Simulation summary

GeO2 on Ge(001), mean line of the regular Ge atoms inside the Ge in a stack
functional: PBEsol on HSE06 geometries
remark: one small model of the interface
standard deviation of the initial-state Ge 2p core-level shift across atoms: 0.04 eV